Computed values

Crystal	Symmetry	Theory	Calculated SOC-corrected band gap [eV]
Ag3NpS4	P2/c, no. 13	r²SCAN	0.00
Ba2Ni2Au	Immm, no. 71	r²SCAN	0.00
Au4In2BiSb	I4/mmm, no. 139	r²SCAN	0.00
CoIr3	P4/mmm, no. 123	r²SCAN	0.00
TaNb5	Cmmm, no. 65	r²SCAN	0.00
WCoNiRu	Pmmm, no. 47	r²SCAN	0.00
Ca4Rh7Sn6	Im-3m, no. 229	r²SCAN	0.00
SnNb4Se8	C2/m, no. 12	HSE	0.00